[DFT-HSE06] monoclinic HfO2 (P21/c), interstitial Ir, net spin 1 μB at charge 0 and 0 μB at charge -1, in a metastable form at charge 0 (remark: one charge is never the lowest (negative U); the host also self-traps holes; from an extrapolated curve; such barriers missed their lab check, and real ones can be far lower): classical h⁺ capture barrier (CCD curve crossing, q_initial = -1) = 1.90 eV